## 2H-WSe$_2$:Te (P63/mmc, 6.25% Se-site substitution, [Te] = 2.0×10²¹ cm⁻³), bulk layered structure, periodically repeated neutral impurities, r2SCAN+rVV10 lattice of the pure host, spin-orbit coupling not included
r2SCAN on r2SCAN+rVV10 geometries results
remark: not checked against measurements
energy of the conduction valley at 0.25 of the way from K to H relative to the band edge (undoped host): 0.255 eV
change on doping in the energy of the conduction valley at 0.25 of the way from K to H relative to the band edge: 0.081 eV
depth of the valence valley at K below the valence band edge (undoped host): 0.225 eV
change on doping in the depth of the valence valley at K below the valence band edge: -0.022 eV

## 2H-MoSe2 (P63/mmc) with Te on 6.25% of the Se sites (2.0×10²¹ cm⁻³), bulk layered crystal, periodic array of neutral dopants, at the undoped r2SCAN+rVV10 lattice, no spin-orbit coupling
r2SCAN on r2SCAN+rVV10 geometries results
remark: not checked against measurements
energy of the conduction valley at 0.25 of the way from K to H relative to the band edge (undoped host): 0.179 eV
change on doping in the energy of the conduction valley at 0.25 of the way from K to H relative to the band edge: 0.075 eV
depth of the valence valley at K below the valence band edge (undoped host): 0.323 eV
change on doping in the depth of the valence valley at K below the valence band edge: -0.018 eV